Computed values

tetragonal Co3Cu3Fe2 (P4mm), Zn(Cu) (next to 4 Co, 4 Cu and 4 Fe), x_Zn = 8.33%; DFT (PBEsol); N(E) within ~0.4 eV of E_F: 0.866 states/eV per atom; spin polarization near E_F: -45.89 %; net spin magnetic moment per cell: 38.3 Bohr magnetons; largest local spin magnetic moment μ_spin: 2.594 Bohr magnetons
rhombohedral LuYZn17 (R3m); LAK; N(E) within ~0.4 eV of E_F: 0.214 states/eV per atom
hexagonal Al5Ni2 (P6_3/mmc), neutral Al(Ni) (12-fold site), periodic cell with 28 atoms; DFT (PBEsol); N(E) within ~0.4 eV of E_F: 0.344 states/eV per atom
monoclinic ordered Ga0.6Al0.4As0.2Sb0.8 (Cm), neutral V(Sb) (site 3 of 4), periodic cell with 30 atoms; DFT (PBEsol) (remark: doubtful); N(E) within ~0.4 eV of E_F: 0.160 states/eV per atom
orthorhombic ordered CoNiAs1.5P0.5 (Pmm2); DFT (LDA); N(E) within ~0.4 eV of E_F: 0.593 states/eV per atom; frequency of the highest optical mode at Γ in the computed cell: 364.2 1/cm
CIY, free-standing 2D crystal; DFT (r2SCAN); N(E) within ~0.4 eV of E_F: 0.239 states/eV per atom
hexagonal AuScSi (P-6m2), Ag(Au), 1-in-8 replacement; DFT (r2SCAN); N(E) within ~0.4 eV of E_F: 0.377 states/eV per atom
RuSi (P-6m2); DFT (PBE); N(E) within ~0.4 eV of E_F: 0.562 states/eV per atom